{"formula": "SiO2 on the polar faces of GaN", "case": "O vacancy (charge 0; 1.2 Å into the amorphous SiO2 from the interface at the Ga face (0001) of GaN; nearest its centre are Si at 1.5 Å, Ga at 1.6 Å and O at 2.5 Å) in a stack", "xc": "PBEsol on HSE06 geometries", "remark": "atoms' shifts narrowly missed their lab check; one small model of the interface", "defect-induced initial-state ΔEB(O 1s) for one atom at a distance of 3.7 Å from the defect center [eV]": 0.04, "defect-induced initial-state ΔEB(Si 2p) for one atom at a distance of 3.7 Å from the defect center [eV]": 0.05, "defect-induced initial-state ΔEB(O 1s) for one atom at a distance of 3.8 Å from the defect center [eV]": 0.03, "defect-induced initial-state ΔEB(Ga 2p) for one atom at a distance of 3.8 Å from the defect center [eV]": 0.02, "defect-induced initial-state ΔEB(Si 2p) for one atom at a distance of 4.0 Å from the defect center [eV]": 0.18}
{"formula": "SiO2 on the polar faces of 4H-SiC", "case": "O vacancy (charge 0; 1.7 Å into the amorphous SiO2 from the interface at the C face (000-1) of 4H-SiC; nearest its centre are Si at 1.5 Å, Si at 1.5 Å and O at 2.3 Å) in a stack", "xc": "PBEsol on HSE06 geometries", "remark": "atoms' shifts narrowly missed their lab check; one small model of the interface", "defect-induced initial-state ΔEB(O 1s) for one atom at a distance of 3.8 Å from the defect center [eV]": 0.07, "defect-induced initial-state ΔEB(O 1s) for one atom at a distance of 3.9 Å from the defect center [eV]": -0.02, "defect-induced initial-state ΔEB(C 1s) for one atom at a distance of 4.0 Å from the defect center [eV]": 0.00}
{"formula": "a-HfO2/a-InGaZnO4 stack", "case": "O vacancy (charge 0; 5.2 Å into the amorphous InGaZnO4 from the interface; nearest its centre are In at 1.6 Å, Ga at 1.7 Å and In at 2.6 Å) in a stack", "xc": "PBEsol on HSE06 geometries", "remark": "atoms' shifts narrowly missed their lab check; one small model of the interface", "change in O 1s binding energy on introducing the defect (initial-state model, single atom, lower in value of 2 kinds of site 3.5 Å from the defect centre) [eV]": -0.17, "initial-state O 1s core-electron binding energy shift (ΔCEBE) induced by the defect on one atom lying 3.5 Å from its centre, the higher in value of 2 classes at that radius [eV]": 0.00, "defect-induced initial-state ΔEB(Ga 2p) for one atom at a distance of 3.5 Å from the defect center [eV]": 0.05, "defect-induced initial-state ΔEB(In 3d) for one atom at a distance of 3.5 Å from the defect center [eV]": -0.04}
{"formula": "a-HfO2/a-In3GaZn2O8 stack", "case": "O vacancy with added H (charge +1; 0.4 Å into the amorphous HfO2 from the interface; nearest its centre are H at 0.0 Å, O at 1.0 Å and O at 1.8 Å) in a stack", "xc": "PBEsol on HSE06 geometries", "remark": "atoms' shifts narrowly missed their lab check; one small model of the interface; atoms move off their sites; the passivant doesn't stay bonded at the defect", "defect-induced initial-state ΔEB(O 1s) for one atom at a distance of 1.0 Å from the defect center [eV]": 1.33, "defect-induced initial-state ΔEB(O 1s) for one atom at a distance of 1.8 Å from the defect center [eV]": 0.21, "defect-induced initial-state ΔEB(O 1s) for one atom at a distance of 2.2 Å from the defect center [eV]": 0.21, "defect-induced initial-state ΔEB(Hf 4f) for one atom at a distance of 2.3 Å from the defect center [eV]": 0.39, "defect-induced initial-state ΔEB(Zn 2p) for one atom at a distance of 2.4 Å from the defect center [eV]": 0.28, "defect-induced initial-state ΔEB(O 1s) for one atom at a distance of 2.5 Å from the defect center [eV]": 0.13}
{"formula": "a-HfO2/a-SiO2 stack", "case": "O vacancy (charge 0; 0.3 Å into the amorphous HfO2 from the interface; nearest its centre are Si at 1.4 Å, Hf at 2.0 Å and O at 2.5 Å) in a stack", "xc": "PBEsol on HSE06 geometries", "remark": "atoms' shifts narrowly missed their lab check; one small model of the interface", "change in O 1s binding energy on introducing the defect (initial-state model, single atom, lower in value of 2 kinds of site 3.4 Å from the defect centre) [eV]": -0.04, "initial-state O 1s core-electron binding energy shift (ΔCEBE) induced by the defect on one atom lying 3.4 Å from its centre, the higher in value of 2 classes at that radius [eV]": 0.03, "defect-induced initial-state ΔEB(Hf 4f) for one atom at a distance of 3.5 Å from the defect center [eV]": -0.10, "defect-induced initial-state ΔEB(O 1s) for one atom at a distance of 3.6 Å from the defect center [eV]": -0.17, "defect-induced initial-state ΔEB(Si 2p) for one atom at a distance of 3.7 Å from the defect center [eV]": -0.22}
{"formula": "a-HfO2/a-In2O3 stack", "case": "O vacancy with added 2 H (charge +4; 0.3 Å into the amorphous In2O3 from the interface; nearest its centre are O at 1.7 Å, Hf at 1.9 Å and O at 2.0 Å) in a stack", "xc": "PBEsol on HSE06 geometries", "remark": "atoms' shifts narrowly missed their lab check; one small model of the interface; includes a wider rearrangement of the stack; atoms move off their sites; the passivant doesn't stay bonded at the defect", "defect-induced initial-state ΔEB(O 1s) for one atom at a distance of 1.7 Å from the defect center [eV]": 0.68, "defect-induced initial-state ΔEB(Hf 4f) for one atom at a distance of 1.9 Å from the defect center [eV]": 0.41, "defect-induced initial-state ΔEB(O 1s) for one atom at a distance of 2.0 Å from the defect center [eV]": 0.85, "defect-induced initial-state ΔEB(In 3d) for one atom at a distance of 2.5 Å from the defect center [eV]": 0.52, "defect-induced initial-state ΔEB(O 1s) for one atom at a distance of 2.5 Å from the defect center [eV]": 0.49, "defect-induced initial-state ΔEB(O 1s) for one atom at a distance of 2.6 Å from the defect center [eV]": 1.57}
{"formula": "SiO2 on Si(110)", "case": "Si vacancy (charge 0; 1.0 Å into the Si from the interface; nearest its centre are O at 1.4 Å, Si at 2.3 Å and Si at 2.4 Å) in a stack", "xc": "PBEsol on HSE06 geometries", "remark": "atoms' shifts narrowly missed their lab check; one small model of the interface; atoms move off their sites", "defect-induced initial-state ΔEB(O 1s) for one atom at a distance of 1.4 Å from the defect center [eV]": 0.29, "defect-induced initial-state ΔEB(Si 2p) for one atom at a distance of 2.3 Å from the defect center [eV]": -0.22, "change in Si 2p binding energy on introducing the defect (initial-state model, single atom, lower in value of 2 kinds of site 2.4 Å from the defect centre) [eV]": 0.30, "initial-state Si 2p core-electron binding energy shift (ΔCEBE) induced by the defect on one atom lying 2.4 Å from its centre, the higher in value of 2 classes at that radius [eV]": 0.68, "defect-induced initial-state ΔEB(Si 2p) for one atom at a distance of 2.9 Å from the defect center [eV]": 0.23, "defect-induced initial-state ΔEB(O 1s) for one atom at a distance of 3.3 Å from the defect center [eV]": 0.03}
{"formula": "interface model of orthorhombic Hf0.5Zr0.5O2(100) on a-SiO2", "case": "O vacancy (charge 0; 3.3 Å into the amorphous SiO2 from the interface; nearest its centre are Si at 1.3 Å, Si at 1.4 Å and O at 2.3 Å) in a stack", "xc": "PBEsol on HSE06 geometries", "remark": "atoms' shifts narrowly missed their lab check; one small model of the interface; the alloy is an ordered stand-in", "defect-induced ΔEB(O 1s) (initial state, averaged over 2 atoms 2.6 Å from the defect center) [eV]": 0.00, "defect-induced ΔEB(O 1s) (initial state, averaged over 2 atoms 3.5 Å from the defect center) [eV]": 0.01, "defect-induced initial-state ΔEB(Si 2p) for one atom at a distance of 3.5 Å from the defect center [eV]": 0.05, "defect-induced initial-state ΔEB(Si 2p) for one atom at a distance of 3.6 Å from the defect center [eV]": 0.00, "defect-induced initial-state ΔEB(O 1s) for one atom at a distance of 3.6 Å from the defect center [eV]": 0.02, "defect-induced initial-state ΔEB(O 1s) for one atom at a distance of 3.7 Å from the defect center [eV]": -0.04}